DFT results

Formula & Space group & Theory & Incompressibility [GPa] \\
\hline
tetragonal CaRuNiSi$_2$ & I$\bar{4}$m2, #119 & PBEsol & 128 \\
trigonal SrZnO$_2$ & P3$_1$21, #152 & HSE06 & 100 \\
trigonal GaSc$_2$Al$_3$N$_6$ & P3m1, #156 & PBEsol & 236 \\
tetragonal MoPt$_4$ & I4/m, #87 & PET-OMat-S (machine-learned potential) & 258 \\